Calculated properties

Within r²SCAN, Pd₂BaSi (Pnma) is found to have a ΔEf of -0.8 eV atom⁻¹. Within r²SCAN, the CuAl2-type NiTa₂(110) surface (I4/mcm) (non-spin-polarized) is found to have a surface energy σ of 3.0 J m-2.